Computed values

formula  space group  case  method  remark  result
V₄CrMo₃  Fmmm  -  r²SCAN  -  lowest optical-branch frequency at the BZ center (negative for an imaginary mode) 172.3 1/cm
IrPdO₄  Cmmm  -  SevenNet-0 (machine-learned potential)  -  lowest optical-branch frequency at the BZ center (negative for an imaginary mode) 83.55 1/cm
B1 zirconium(III) nitride  -  [001]–[110] shear strain: +6.75%  AM05  -  lowest optical-branch frequency at the BZ center (negative for an imaginary mode) 488.1 1/cm
CN  Pnnm  under biaxial strain of -3% in the (010) plane  PBEsol  -  lowest optical-branch frequency at the BZ center (negative for an imaginary mode) 341.5 1/cm
LiHgBr₃  C2/m  (001) plane strained biaxially by +1%, remaining dimensions unchanged  CHGNet 0.3.0+D3(BJ) (machine-learned potential)  -  lowest optical-branch frequency at the BZ center (negative for an imaginary mode) 16.32 1/cm
Cs₂PoI₆  I4/m  -  PBEsol  -  lowest optical-branch frequency at the BZ center (negative for an imaginary mode) 11.60 1/cm; orientationally averaged electronic relative permittivity ε_r,∞ 5.488; direction-averaged n(0) 2.343; refractive index difference n_e − n_o -0.013
manganese diselenide  P6₃/mmc  -  BEEF-vdW  not the ground state  lowest optical-branch frequency at the BZ center (negative for an imaginary mode) 22.65 1/cm
silicon(IV) sulfide  Ibam  at 6 GPa  rVV10  -  lowest optical-branch frequency at the BZ center (negative for an imaginary mode) 142.4 1/cm
H₂HgNCl  Pmma  -0.5% strain applied along the [010] axis  LDA  -  lowest optical-branch frequency at the BZ center (negative for an imaginary mode) 45.79 1/cm
LiLuS₂  P3̄m1  -  SevenNet-0 (machine-learned potential)  -  lowest optical-branch frequency at the BZ center (negative for an imaginary mode) -49.64 1/cm
Be₂C₃  Pnnm  +3.6% strain applied along the [010] axis  PBEsol  -  lowest optical-branch frequency at the BZ center (negative for an imaginary mode) 245.8 1/cm; orientationally averaged electronic relative permittivity ε_r,∞ 7.609; direction-averaged n(0) 2.758
ZnCd₂Hg₃Te₆  P3m1  -  PET-MAD-S 1.6+D3(BJ) (machine-learned potential)  -  lowest optical-branch frequency at the BZ center (negative for an imaginary mode) 13.36 1/cm; mean phonon thermal conductivity κ_ph at a temperature of 300 K 1.140 W/m·K; 300 K lattice thermal conductivity (LTC) transverse to the c axis 1.187 W/m·K; c-axis phonon thermal conductivity κ_ph at T = 300 K 1.047 W/m·K; directionally averaged lattice thermal conductivity at 300 K without isotope scattering 1.147 W/m·K
Hf4CuGeN2  P-6m2  -  MACE-MPA-0 (machine-learned potential)  -  lowest optical-branch frequency at the BZ center (negative for an imaginary mode) 40.02 1/cm
CaLaPdZn₂  Imm2  under biaxial strain of +2.4% in the (100) plane  PBEsol  -  lowest optical-branch frequency at the BZ center (negative for an imaginary mode) 70.39 1/cm
B₄P₃Sb  P3m1  -0.5% strain applied along the [11̄00] axis  PBEsol  -  lowest optical-branch frequency at the BZ center (negative for an imaginary mode) 104.0 1/cm
In₂Al  I4/mcm  -  r²SCAN  -  lowest optical-branch frequency at the BZ center (negative for an imaginary mode) 51.54 1/cm
SrBaNBr  R3̄m  -  PBEsol  -  lowest optical-branch frequency at the BZ center (negative for an imaginary mode) 35.12 1/cm; orientationally averaged electronic relative permittivity ε_r,∞ 5.441; direction-averaged n(0) 2.333
CsNa₂As  Fm3̄m  -  PET-OMat-S (machine-learned potential)  -  lowest optical-branch frequency at the BZ center (negative for an imaginary mode) 56.56 1/cm
SnSSe  I2₁2₁2₁  -  PBEsol  -  lowest optical-branch frequency at the BZ center (negative for an imaginary mode) 29.06 1/cm
Ta4FeCo  I422  -  PBEsol  -  lowest optical-branch frequency at the BZ center (negative for an imaginary mode) 92.50 1/cm
Au₂AlGaS₄  I4̄  -  PBEsol  -  lowest optical-branch frequency at the BZ center (negative for an imaginary mode) -32.30 1/cm
SrCoO₆I  P312  -  PET-OMat-S (machine-learned potential)  -  lowest optical-branch frequency at the BZ center (negative for an imaginary mode) 114.1 1/cm
B1 lead monotelluride  -  +3.6% strain applied along the [111] axis  SevenNet-0 (machine-learned potential)  -  lowest optical-branch frequency at the BZ center (negative for an imaginary mode) 37.93 1/cm
wurtzite cadmium(II) selenide  P6₃mc  -1.5% strain applied along the [112̄0] axis  PBEsol  -  lowest optical-branch frequency at the BZ center (negative for an imaginary mode) 32.31 1/cm